compound  case  theory  remark  lg(k/s⁻¹) for the reaction starting from the adsorbed state, 250 °C
bare W(110)  reaction Hf(MeCp)2Me2 → Hf(MeCp)Me2* + MeCp* (Hf(MeCp)2Me2 = dimethylbis(methylcyclopentadienyl)hafnium) at a full inhibitor layer of aniline (bound by aniline → C6H6N* + ½ H2; 2.7 per nm²), 1.48 nm² cell, gas at 10 Pa  transition-state theory on rev-vdW-DF2//r²SCAN+rVV10  not checked against measurements; from a constrained structure, not a true saddle; the inhibitors move aside, over an unknown barrier; with estimated vibrations  -42.2
Cu (111), bare  reaction Ru(EtCp)2 → Ru(EtCp)* + EtCp* (Ru(EtCp)2 = bis(ethylcyclopentadienyl)ruthenium) at a full inhibitor layer of 1,3-diisopropylimidazol-2-ylidene (bound by IiPr → IiPr*; 1.3 per nm²), at a gas pressure of 10 Pa, in a 1.48 nm² simulation cell  transition-state theory on optB88-vdW//r²SCAN+rVV10  not checked against measurements; with estimated vibrations  -14.2
amorphous SiO2 surface with an OH density of 4.1 nm⁻²  reaction O-H* + Ru(tmm)(CO)3 → O-Ru(CO)3(tmm·H)* (Ru(tmm)(CO)3 = tricarbonyl(trimethylenemethane)ruthenium) at a full inhibitor layer of octylphosphonic acid (bound by OctPO3H2 + OH* → PC8H18O3* + H2O; 4.1 per nm²), less one molecule per cell,, at a gas pressure of 10 Pa, in a 1.45 nm² simulation cell  transition-state theory on HSE06-D3(BJ)//r²SCAN+rVV10  not checked against measurements; an unconfirmed saddle; one patch of a glass that a learned potential made; the reference layer relaxed to a lower form; the slab has a lower form; with estimated vibrations  -7.7
hydroxylated monoclinic HfO2(-111) slab with a terminal OH density of 2.3 nm⁻² and a bridging OH density of 2.3 nm⁻²  reaction O-[C3H9Si]* + Ru(EtCp)2 → O-Ru(EtCp)* + [C3H9Si]EtCp (Ru(EtCp)2 = bis(ethylcyclopentadienyl)ruthenium) at a full inhibitor layer of (dimethylamino)trimethylsilane (bound by SiMe3(NMe2) + H* → SiC3H9* + C2H7N; 3.1 per nm²), less one molecule per cell,, at a gas pressure of 10 Pa, in a 1.31 nm² simulation cell  transition-state theory on HSE06-D3(BJ)//r²SCAN+rVV10  not checked against measurements; from a constrained structure, not a true saddle; the reference layer relaxed to a lower form; with estimated vibrations  -31.9